Computed values

We ran revPBE on Zr2N [P4_2/mnm] and found that its electronic density of states near the Fermi level (within about 0.2 eV) is 0.504 states/eV per atom.

When Co2NiPt [I4/mmm] is calculated with LDA (VWN), the electronic density of states near the Fermi level (within about 0.2 eV) is 1.157 states/eV per atom, the average Fermi velocity is 2.957 10⁵ m/s, the spin polarization around the Fermi energy is -65.89 % and the largest single-site spin moment (m_max) is 1.713 μB.

When Au2In [P6_3/mmc] (at p = 2.5 GPa) is calculated with PW91, the electronic density of states near the Fermi level (within about 0.2 eV) is 0.278 states/eV per atom.

We ran DFT-PBE on In2BP2Sb [I4mm] and found that its electronic density of states near the Fermi level (within about 0.2 eV) is 0.576 states/eV per atom.

We ran DFT (r2SCAN) on RuRh [R-3m] and found that its electronic density of states near the Fermi level (within about 0.2 eV) is 0.963 states/eV per atom and its average Fermi velocity is 6.591 10⁵ m/s.

We ran DFT (LDA) on ordered MnS0.5Se0.5 [P-6m2] (uniaxial strain ε = +2% along [1-100]) (remark: doubtful) and found that its electronic density of states near the Fermi level (within about 0.2 eV) is 0.347 states/eV per atom and its average Fermi velocity is 2.557 10⁵ m/s.

We ran optB88-vdW on NbSnS4 [P-3m1] and found that its electronic density of states near the Fermi level (within about 0.2 eV) is 0.414 states/eV per atom.

We ran DFT-PBEsol on PbTi2ZrO6 [I-42m] and found that its electronic density of states near the Fermi level (within about 0.2 eV) is 0.575 states/eV per atom, its spin polarization around the Fermi energy is 29.20 % and its largest single-site spin moment (m_max) is 0.404 μB.

We ran DFT (r2SCAN) on Pt3Al4 [C2/m] and found that its electronic density of states near the Fermi level (within about 0.2 eV) is 0.361 states/eV per atom.

When TiTaO4 [Cmmm] is calculated with RPBE, the electronic density of states near the Fermi level (within about 0.2 eV) is 0.522 states/eV per atom, the spin polarization around the Fermi energy is 69.64 % and the largest single-site spin moment (m_max) is 0.572 μB.

When BaCaFeNbO6 [F-43m] is calculated with DFT-PBE, the electronic density of states near the Fermi level (within about 0.2 eV) is 0.123 states/eV per atom and the spin polarization around the Fermi energy is 5.09 %.

When MnS [P4/nmm] (at 2 GPa) is calculated with DFT-PBEsol, the electronic density of states near the Fermi level (within about 0.2 eV) is 0.713 states/eV per atom, the average Fermi velocity is 2.620 10⁵ m/s, the spin polarization around the Fermi energy is -17.13 %, the largest single-site spin moment (m_max) is 1.169 μB and the enthalpy relative to the NiAs-type phase is 19.88 meV/atom. Experimentally, MnS (α, Fm-3m) at ambient pressure has an ordered moment of 5 μB (for Mn, 4.2 K).

When InCu3O2 [R-3m] is calculated with PBE+D3(BJ), the electronic density of states near the Fermi level (within about 0.2 eV) is 0.072 states/eV per atom.

When Ni6InSn [P4/mmm] is calculated with revPBE (remark: doubtful), the electronic density of states near the Fermi level (within about 0.2 eV) is 0.949 states/eV per atom.

When B2 RuAl (uniaxial strain ε = +2.4% along [110]) is calculated with DFT-PBEsol, the electronic density of states near the Fermi level (within about 0.2 eV) is 0.780 states/eV per atom, the average Fermi velocity is 5.624 10⁵ m/s, the strain energy per atom is 7.020 meV/atom and the uniaxial stress (tension positive) is 6.901 GPa.

We ran DFT (LDA) on B2 NbRu [Pm-3m] and found that its electronic density of states near the Fermi level (within about 0.2 eV) is 1.458 states/eV per atom and its average Fermi velocity is 3.345 10⁵ m/s.

We ran DFT (r2SCAN) on Pb2Si3CGe4 [R3m] (on the lattice of Sn2Si3CGe4) (remark: doubtful) and found that its electronic density of states near the Fermi level (within about 0.2 eV) is 0.202 states/eV per atom.

We ran DFT-PBE on Ag [Fm-3m] and found that its electronic density of states near the Fermi level (within about 0.2 eV) is 0.262 states/eV per atom and its average Fermi velocity is 14.24 10⁵ m/s.

We ran DFT-PBE on ordered Ge2.5Si0.5C [R3m] ((0001) in-plane biaxial strain of -2%) and found that its electronic density of states near the Fermi level (within about 0.2 eV) is 0.137 states/eV per atom, its strain energy per atom is 8.035 meV/atom and its mean in-plane stress σ_∥ (positive = tensile) is -3.611 GPa.

We ran DFT-PBEsol on ordered TaAs0.5P0.5 [Imm2] ((001) in-plane biaxial strain of -2%) and found that its electronic density of states near the Fermi level (within about 0.2 eV) is 0.133 states/eV per atom, its strain energy per atom is 15.80 meV/atom and its mean in-plane stress σ_∥ (positive = tensile) is -7.768 GPa.

We ran LAK on α′-Ag3In [Pm-3m] (remark: doubtful) and found that its electronic density of states near the Fermi level (within about 0.2 eV) is 0.316 states/eV per atom.

We ran r2SCAN+rVV10 on InB3N4 [Pmm2] and found that its electronic density of states near the Fermi level (within about 0.2 eV) is 0.112 states/eV per atom.

We ran revPBE on TaWO4 [Cmmm] and found that its electronic density of states near the Fermi level (within about 0.2 eV) is 0.510 states/eV per atom.

We ran DFT (r2SCAN) on NiAs-type CrSb (NM calculation) and found that its electronic density of states near the Fermi level (within about 0.2 eV) is 1.090 states/eV per atom and its total energy with respect to the ferromagnetically initialized calculation is 1150 meV per Cr atom.

When W3Ni [Pm-3m] is calculated with DFT-PBEsol, the electronic density of states near the Fermi level (within about 0.2 eV) is 0.765 states/eV per atom.

When MoRu2Al [Fm-3m] is calculated with DFT-PBE, the electronic density of states near the Fermi level (within about 0.2 eV) is 0.966 states/eV per atom and the average Fermi velocity is 2.391 10⁵ m/s.

We ran DFT-PBE on a two-dimensional crystal of TaWS2Se2 (uniaxial strain ε_yy = -1.6%, y in-plane and ⊥ shortest lattice vector) and found that its electronic density of states near the Fermi level (within about 0.2 eV) is 0.449 states/eV per atom, its strain energy per atom is 3.072 meV/atom and its in-plane uniaxial stress (+ tensile, − compressive) is -1.838 N/m.

We ran DFT-PBEsol on PbVS3 [Pm-3m] and found that its electronic density of states near the Fermi level (within about 0.2 eV) is 0.676 states/eV per atom.

We ran DFT-PBEsol on CaBe2Ge2-type SrPt2As2 ((001) in-plane biaxial strain of +3%) and found that its electronic density of states near the Fermi level (within about 0.2 eV) is 0.583 states/eV per atom, its strain energy per atom is 11.45 meV/atom and its mean in-plane stress σ_∥ (positive = tensile) is 2.705 GPa.

We ran vdW-DF-cx on K2NiF4-type Sr2RuO4 ((001) in-plane biaxial strain of -2.25%) and found that its electronic density of states near the Fermi level (within about 0.2 eV) is 0.409 states/eV per atom.

When ZrNiSi2 [Pmc2_1] ((100) in-plane biaxial strain of +1.5%) is calculated with DFT-PBEsol, the electronic density of states near the Fermi level (within about 0.2 eV) is 0.562 states/eV per atom, the strain energy per atom is 6.210 meV/atom and the mean in-plane stress σ_∥ (positive = tensile) is 4.499 GPa.

We ran DFT-PBEsol on SrCo2P2 [I4/mmm] (uniaxial strain ε = +0.8% along [001]) and found that its electronic density of states near the Fermi level (within about 0.2 eV) is 0.764 states/eV per atom, its spin polarization around the Fermi energy is 29.19 %, its largest single-site spin moment (m_max) is 0.288 μB and its strain energy per atom is 0.295 meV/atom.